Simulation summary

Na$_2$PdS$_2$ (Cmc2$_1$, No. 36), V$_\text{Pd}$[0] defect, palladium-rich environment by r2SCAN+rVV10 => formation energy E$_f$ 2.5 eV
Ca$_2$InN (Cmcm, No. 63), V$_\text{In}$[0] defect, indium-rich environment by DFT-LDA => formation energy E$_f$ 1.4 eV
Sr3BiN (Pm-3m), neutral N vacancy, N-rich by DFT (r2SCAN) => formation energy E$_f$ 2.5 eV
Mn$_2$FeCr$_3$O$_8$ (R-3m, No. 166), V$_\text{O}$[0] defect, oxygen-rich environment by r2SCAN+U => formation energy E$_f$ 5.3 eV
NdMn$_3$V$_4$O$_{12}$ (Im-3, No. 204), Vac$_\text{O}$[0] defect, oxygen-rich environment by DFT (r2SCAN) => formation energy E$_f$ 5.2 eV
AcCoC2 (Amm2), neutral C vacancy, C-rich by DFT (r2SCAN) => formation energy E$_f$ 1.3 eV
ScAsS (P4/nmm, No. 129), V$_\text{S}$[0] defect, sulfur-rich environment by DFT (r2SCAN) => formation energy E$_f$ 2.8 eV
LaGeSbO$_6$ (P312, No. 149), V$_\text{O}$[0] defect, oxygen-rich environment by DFT (r2SCAN) => formation energy E$_f$ 4.0 eV